[r2SCAN meta-GGA] Ta3Nb2Ru (Imma, No. 74): number of electrons in occupied 5d states per Ta atom = 3.9, occupied Ta 5d band centre relative to E_F = -2.09 eV, number of electrons in occupied 4d states per Nb atom = 4.4, occupied Nb 4d band centre relative to E_F = -1.83 eV, number of electrons in occupied 4d states per Ru atom = 7.2, occupied Ru 4d band centre relative to E_F = -2.88 eV
[r2SCAN+rVV10] Rb6AuI3Cl2 (C2/m, No. 12): number of electrons in occupied 4p states per Rb atom = 6.0, Rb 4p-band center vs. VBM (occupied states) = -9.69 eV, number of electrons in occupied 5d states per Au atom = 10, Au 5d-band center vs. VBM (occupied states) = -1.02 eV, number of electrons in occupied 5p states per I atom = 5.7, I 5p-band center vs. VBM (occupied states) = -0.75 eV
[r2SCAN meta-GGA] La3Zn2 (P4/mmm): number of electrons in occupied 5d states per La atom = 2.5, occupied La 5d band centre relative to E_F = -1.30 eV, number of electrons in occupied 4f states per La atom = 0.1, occupied La 4f band centre relative to E_F = -0.78 eV, number of electrons in occupied 3d states per Zn atom = 9.9, occupied Zn 3d band centre relative to E_F = -7.17 eV
[r2SCAN+rVV10] Sc4Bi2SbTe (P2/m, No. 10): number of electrons in occupied 3d states per Sc atom = 1.8, occupied Sc 3d band centre relative to E_F = -2.63 eV, number of electrons in occupied 6s states per Bi atom = 1.7, occupied Bi 6s band centre relative to E_F = -11.43 eV, number of electrons in occupied 6p states per Bi atom = 4.0, occupied Bi 6p band centre relative to E_F = -2.86 eV
[r2SCAN meta-GGA] Ag3S2 (Fdd2, No. 43): number of electrons in occupied 4d states per Ag atom = 9.7, occupied Ag 4d band centre relative to E_F = -4.04 eV, number of electrons in occupied 3p states per S atom = 4.8, occupied S 3p band centre relative to E_F = -3.39 eV
[r2SCAN meta-GGA] Sc2Ni2Ga (Cmmm, No. 65): number of electrons in occupied 4p states per Ga atom = 2.6, occupied Ga 4p band centre relative to E_F = -2.42 eV
[r2SCAN meta-GGA] PaIrAl (P-62m): number of electrons in occupied 6d states per Pa atom = 3.2, occupied Pa 6d band centre relative to E_F = -3.18 eV, number of electrons in occupied 5f states per Pa atom = 1.6, occupied Pa 5f band centre relative to E_F = -1.59 eV, number of electrons in occupied 5d states per Ir atom = 7.8, occupied Ir 5d band centre relative to E_F = -3.46 eV
[r2SCAN meta-GGA] Cu2MnCr3Se8 (R-3m, No. 166): number of electrons in occupied 4p states per Se atom = 4.6, occupied Se 4p band centre relative to E_F = -3.19 eV
[r2SCAN meta-GGA] Ho9CSb5O4 (P4/n): number of electrons in occupied 5p states per Sb atom = 3.9, occupied Sb 5p band centre relative to E_F = -2.27 eV, number of electrons in occupied 2p states per O atom = 4.9, occupied O 2p band centre relative to E_F = -5.23 eV
[r2SCAN meta-GGA] Hf3Mn2Zn (P4/mmm, No. 123): number of electrons in occupied 5d states per Hf atom = 3.3, occupied Hf 5d band centre relative to E_F = -2.05 eV, number of electrons in occupied 3d states per Mn atom = 5.7, occupied Mn 3d band centre relative to E_F = -2.26 eV, number of electrons in occupied 3d states per Zn atom = 9.9, occupied Zn 3d band centre relative to E_F = -7.41 eV
[r2SCAN+U] CaMnO(AsO4) (P2_12_12_1, No. 19): number of electrons in occupied 3d states per Mn atom = 4.9, Mn 3d-band center vs. VBM (occupied states) = -3.44 eV, number of electrons in occupied 4s states per As atom = 0.5, As 4s-band center vs. VBM (occupied states) = -9.65 eV, number of electrons in occupied 4p states per As atom = 1.2, As 4p-band center vs. VBM (occupied states) = -5.98 eV
[r2SCAN meta-GGA] MnCrVS4 (Cm, No. 8): number of electrons in occupied 3d states per Mn atom = 5.3, occupied Mn 3d band centre relative to E_F = -3.47 eV, number of electrons in occupied 3d states per Cr atom = 4.7, occupied Cr 3d band centre relative to E_F = -2.86 eV, number of electrons in occupied 3d states per V atom = 3.8, occupied V 3d band centre relative to E_F = -1.76 eV
[r2SCAN meta-GGA] Mg8Au2Sn (Cm, No. 8): number of electrons in occupied 5d states per Au atom = 9.8, occupied Au 5d band centre relative to E_F = -5.24 eV, number of electrons in occupied 5s states per Sn atom = 1.8, occupied Sn 5s band centre relative to E_F = -7.93 eV, number of electrons in occupied 5p states per Sn atom = 4.5, occupied Sn 5p band centre relative to E_F = -2.95 eV
[r2SCAN meta-GGA] Ag15In4Sn (P4/mmm): number of electrons in occupied 4d states per Ag atom = 9.8, occupied Ag 4d band centre relative to E_F = -5.09 eV, number of electrons in occupied 5s states per In atom = 1.4, occupied In 5s band centre relative to E_F = -5.97 eV, number of electrons in occupied 5p states per In atom = 2.6, occupied In 5p band centre relative to E_F = -3.36 eV
[r2SCAN meta-GGA] Rb2Be(SO4)2·2H2O (P2_1/c, No. 14): number of electrons in occupied 2p states per O atom = 4.9, O 2p-band center vs. VBM (occupied states) = -3.12 eV
[r2SCAN meta-GGA] AgAu3 (Cmmm, No. 65): number of electrons in occupied 4d states per Ag atom = 9.9, occupied Ag 4d band centre relative to E_F = -4.66 eV, number of electrons in occupied 5d states per Au atom = 9.8, occupied Au 5d band centre relative to E_F = -4.33 eV
[r2SCAN meta-GGA] Tb3Mn3Ga2Si (P-62m, No. 189): number of electrons in occupied 4p states per Ga atom = 2.7, occupied Ga 4p band centre relative to E_F = -1.68 eV, number of electrons in occupied 3p states per Si atom = 3.5, occupied Si 3p band centre relative to E_F = -3.01 eV
[r2SCAN+U] Cu2PtO5 (C2/c, No. 15): number of electrons in occupied 3d states per Cu atom = 9.1, occupied Cu 3d band centre relative to E_F = -4.26 eV, number of electrons in occupied 5d states per Pt atom = 7.3, occupied Pt 5d band centre relative to E_F = -4.66 eV, number of electrons in occupied 2p states per O atom = 4.9, occupied O 2p band centre relative to E_F = -3.74 eV
[r2SCAN meta-GGA] Tl2BaTa2O7 (I4/mmm, No. 139): number of electrons in occupied 6s states per Tl atom = 1.8, Tl 6s-band center vs. VBM (occupied states) = -3.29 eV, number of electrons in occupied 6p states per Tl atom = 0.6, Tl 6p-band center vs. VBM (occupied states) = -3.30 eV, number of electrons in occupied 5p states per Ba atom = 5.9, Ba 5p-band center vs. VBM (occupied states) = -10.40 eV
[r2SCAN meta-GGA] RaSi2O2N2 (Pbcn, No. 60): number of electrons in occupied 3p states per Si atom = 1.1, Si 3p-band center vs. VBM (occupied states) = -4.45 eV, number of electrons in occupied 2p states per O atom = 5.3, O 2p-band center vs. VBM (occupied states) = -2.33 eV, number of electrons in occupied 2p states per N atom = 4.6, N 2p-band center vs. VBM (occupied states) = -3.41 eV
[r2SCAN meta-GGA] Rb2PtO2 (I4/mmm, No. 139): number of electrons in occupied 4p states per Rb atom = 6.0, Rb 4p-band center vs. VBM (occupied states) = -10.39 eV, number of electrons in occupied 5d states per Pt atom = 8.2, Pt 5d-band center vs. VBM (occupied states) = -2.43 eV, number of electrons in occupied 2p states per O atom = 5.0, O 2p-band center vs. VBM (occupied states) = -2.92 eV
[r2SCAN meta-GGA] HfTa4Ir5 (P4/mmm): number of electrons in occupied 5d states per Hf atom = 3.1, occupied Hf 5d band centre relative to E_F = -3.08 eV, number of electrons in occupied 5d states per Ta atom = 3.9, occupied Ta 5d band centre relative to E_F = -3.01 eV, number of electrons in occupied 5d states per Ir atom = 7.9, occupied Ir 5d band centre relative to E_F = -3.43 eV
[r2SCAN meta-GGA] Tm2Mn3Si5 (P4/mnc): number of electrons in occupied 5d states per Tm atom = 2.4, occupied Tm 5d band centre relative to E_F = -3.25 eV, number of electrons in occupied 3d states per Mn atom = 6.0, occupied Mn 3d band centre relative to E_F = -2.39 eV, number of electrons in occupied 3p states per Si atom = 2.9, occupied Si 3p band centre relative to E_F = -4.07 eV
[r2SCAN meta-GGA] Sb2P5O16 (Pc): number of electrons in occupied 5s states per Sb atom = 1.5, Sb 5s-band center vs. VBM (occupied states) = -6.74 eV, number of electrons in occupied 5p states per Sb atom = 1.3, Sb 5p-band center vs. VBM (occupied states) = -6.41 eV, number of electrons in occupied 3p states per P atom = 1.1, P 3p-band center vs. VBM (occupied states) = -6.98 eV